Calculated properties

crystal & space group & case & functional & remark & result \\
\hline
C$_{14}$H$_8$Mn$_2$MoN$_{12}$ & P$\bar{1}$ & - & r²SCAN + SOC & - & magnetic anisotropy energy density 0.030 MJ/m³; MCA energy 0.044 meV per magnetic atom \\
In$_5$Mg & C2/m & - & r²SCAN & - & distance to the convex hull 29 meV per atom \\
calcium metatantalate & P4$_2$/mnm & calculated at 300 K & r²SCAN & - & lattice contribution to the thermal conductivity 4.0 W/m-K; k$_L$ (no isotope scattering) 4.0 W/m-K; lattice thermal conductivity at a crystallite size of 100 nm 3.4 W/m-K; thermal diffusivity of the lattice 1.6 mm²/s; heat-capacity-weighted mean anharmonic linewidth relative to frequency (%) 4.7 \\
NiCo$_5$Mn$_6$ & Immm & - & r²SCAN + SOC & - & magnetic anisotropy energy density 0.030 MJ/m³; MCA energy 0.0022 meV per magnetic atom \\
ZnFe$_4$Hf$_5$ & P4/mmm & - & r²SCAN & - & bandwidth of spin-wave excitations 363 meV; max. magnon speed 29 km/s \\
CuAgGeSe$_3$ & Cc & - & GW (G₀W₀@HSE06) & - & calculated smallest direct band-gap energy E$_g$,dir 0.58 eV \\
Au$_2$RhMg & I4/mmm & Au-197 Moessbauer spectrometry & r²SCAN & - & nuclear quadrupole splitting of Au 0.21 mm/s; EFG tensor eigenvalue V$_{zz}$ for Au 2.01 ×10²¹ V/m²; EFG asymmetry parameter η at the Au site 0.00 \\
cotunnite-type calcium hydride & - & substitutional gadolinium impurity at the calcium site (Gd$_{\mathrm{Ca}}$), under the most favorable growth conditions for the defect & r²SCAN with HSE06 band edges & further charges may be stable & formation energy with the Fermi level at midgap -0.57 eV \\
CaCoO$_5$As & P2$_1$2$_1$2$_1$ & - & r²SCAN+U & - & elastic modulus c$_{11}$ 190 GPa; elastic modulus c$_{12}$ 41.9 GPa; elastic modulus c$_{13}$ 58.9 GPa; elastic modulus c$_{22}$ 107 GPa; elastic modulus c$_{23}$ 42.5 GPa; elastic modulus c$_{33}$ 198 GPa \\
ZnNa$_2$B$_6$O$_{11}$ & C2/c & calculated at 300 K & r²SCAN & - & a-axis κ$_{ph}$ within one 100 nm crystallite 0.99 W/m-K \\
Gd(NO$_3$)$_3$·6H$_2$O & P$\bar{1}$ & - & r²SCAN + SOC & - & magnetic anisotropy energy density 0.040 MJ/m³; MCA energy 0.074 meV per magnetic atom \\
VNa$_3$B$_6$O$_{13}$ & P2$_1$2$_1$2$_1$ & at the r²SCAN equilibrium geometry & G₀W₀@r²SCAN & - & calculated electronic band gap 6.45 eV \\
C$_{18}$H$_{12}$CuN$_2$O$_2$ & P2$_1$/c & - & r²SCAN+rVV10 shifted to the HSE06 gap & - & threshold energy for direct absorption of 10 per micrometer 3.17 eV \\
VTi$_2$Zr & P4/mmm & - & r²SCAN + SOC & - & magnetic anisotropy energy density 0.031 MJ/m³; MCA energy 0.014 meV per magnetic atom \\
Ba4TiN4 & P-1 & O on N's site, site 2i at 0.46 0.18 0.13, in equilibrium with the phases into which the crystal would decompose & r²SCAN with HSE06 band edges & further charges may be stable & formation energy (charge +1, Fermi level at VBM) -0.57 eV \\
Cs2HgSeBr6 & I4/mmm & - & r²SCAN+rVV10 & - & unsigned quadrupole coupling constant (QCC) of Hg 430 MHz; Hg NQR frequency ν$_{NQR}$ (highest line) 215 MHz \\